Compound  Space group  Theory  Shear modulus of elasticity [GPa]  Young modulus [GPa]  Negative ratio of transverse to axial strain  Calculated density [g/cm^3]  K [GPa]  AU
Pd4Ga3Al  R3  r2SCAN  60.4  160  0.33  9.38  154  0.02